orthorhombic Nb6Pd3Au (Amm2)
functional: r2SCAN+SOC
remark: doubtful
mean density of states in a window of roughly ±0.2 eV centred on EF: 0.764 states/eV per atom

tetragonal La2BiAs (P4/mmm)
functional: r2SCAN+D4
mean density of states in a window of roughly ±0.2 eV centred on EF: 0.058 states/eV per atom

Pt2NiAg3 (C2/m)
functional: r2SCAN meta-GGA
mean density of states in a window of roughly ±0.2 eV centred on EF: 0.564 states/eV per atom
polycrystalline shear modulus in the Voigt-Reuss-Hill approximation: 52.17 GPa
isotropic Young's modulus in the Voigt–Reuss–Hill (VRH) scheme: 142.0 GPa
Voigt-Reuss-Hill Poisson ratio ν_VRH: 0.361
isotropic aggregate VP: 4.138 km/s
aggregate shear-wave velocity VS: 1.931 km/s

tetragonal NbTaGe (I4/mmm)
functional: DFT (PBEsol)
mean density of states in a window of roughly ±0.2 eV centred on EF: 0.554 states/eV per atom